First-principles data

When a complex of a substitutional N impurity at the O site and a substitutional Sr impurity at the Hf site in HfZrO4 (hafnium zirconate) (Pc) (polar orthorhombic phase, Hf and Zr in alternate (001) planes, charge +2, spin 1/2, on the O site with 2 Hf and 1 Zr at a mean 2.11 Å, about C1 symmetry, nucleus: O with 1 N at 1.32 Å, 1 Hf at 2.17 Å, 1 Zr at 2.44 Å and 1 Sr at 2.49 Å, 1.32 Å from the atom with the most spin) is calculated with hybrid DFT (HSE06), the a_iso(¹⁷O) is -17.4 MHz, the A_dip(¹⁷O) (A∥ = A_iso + 2A_dip) is -32.6 MHz, the nuclear quadrupole coupling constant of ¹⁷O is -12.0 MHz, the EFG asymmetry (Vxx − Vyy)/Vzz is 0.43, the net spin within the atom's Voronoi cell is 0.177 electrons and the atomic s spin population ρs (PAW sphere) is 0.003 electrons.

We ran hybrid DFT (HSE06) on Ge_2Si≡Ge• near SiO2 on relaxed Si0.25Ge0.75(001) (0.5 Å into the Si0.25Ge0.75 from interface 2, total charge 0, reaction: Ge-H → bare Ge + H on a nearby anion) (remark: one path at one site in one model; this method missed its lab check) and found that its forward reaction barrier is 2.69 eV, its barrier height for the reverse reaction is 0.93 eV and its energy difference between final and initial states, E_f − Ei is 1.77 eV.